Q: What does PBE0 give for ordered Cs0.5Rb1.5Te0.5S0.5Se2 in Cm (remark: doubtful: it includes the strain energy of another functional's geometry)?
A: The energy of mixing ΔE_mix (reference states: Rb4TeSSe4 and Cs4TeSSe4, both in space group Cm) is -1.307 meV/atom.